DFT results

Q: What does EAM (force field) give for AgMo (space group P-6m2)?
A: The incompressibility is 133 GPa.

Q: What does PET-OMat-S (machine-learned potential) give for TiRu (space group Pm-3m) (on the lattice of ZrRu)?
A: The incompressibility is 89 GPa.